Task: estimate the DFT-PBEsol result for the Eu-Ir-Cu-Zn compound EuIrCuZn (R3m).
Answer: net moment 1.7 μB/atom

Task: estimate the DFT-HSE06 result for CdB2TiO6 (R-3).
Answer: elastic Debye temperature 592.5 K

Task: estimate the DFT-r2SCAN result for In2Ga2AsP3 (R3m) (at 1 GPa) (remark: without LO-TO splitting).
Answer: top optical phonon 477 cm-1

Q: What does DFT-r2SCAN give for the Mg-Hf compound Mg3Hf2 (R-3m)?
A: The energy of formation is 0.0 eV/atom.

Q: What does rVV10 give for Sn2TeS6 (P-31m)?
A: The elastic constant C33 is 31.15 GPa, the elastic constant C44 is 9.63 GPa and the Poisson's ratio (Hill average) is 0.276.

Q: What does DFT-r2SCAN give for CaMg3C4N8 (R-3m)?
A: The volume is 12 Å³/atom.

Q: What does SevenNet-0 (machine-learned potential) give for the barium niobium tin oxide Ba3NbSn2O9 (P-3m1)?
A: The lowest optical phonon at the zone centre (negative if imaginary) is 76.38 cm⁻¹.

Task: estimate the PET-OMat-S (machine-learned potential) result for the V-Mn compound V2Mn (I4/mmm) (biaxially strained by -1.5% in the (110) plane).
Answer: energy relative to the unstrained cell 5.768 meV/atom and mean in-plane stress, positive in tension -5.106 GPa

Q: What does DFT-PBEsol give for brookite (TiO2)?
A: The lowest optical phonon at the zone centre (negative if imaginary) is 121.7 cm⁻¹, the mean electronic relative permittivity is 7.069 and the long-wavelength refractive index (mean over directions) is 2.659.
Experimentally, TiO2 (Pbca) has a refractive index of 2.705 (brookite, single crystal, higher of two listed indices). Experimentally, TiO2 (rutile, P42/mnm) has an electronic permittivity of 7.37 (weighted mean over directions).

Q: What does DFT-r2SCAN give for the tantalum niobium titanium carbide Ta2NbTi3C3 (P3m1)?
A: The volume is 13 Å³/atom.

Q: What does DFT-PBEsol give for RbBrF2 (P63/mmc)?
A: The volume is 27 Å³/atom.

Q: What does DFT-PBEsol give for Fr4BiAsN4 (Fmm2)?
A: The volume is 34 Å³/atom.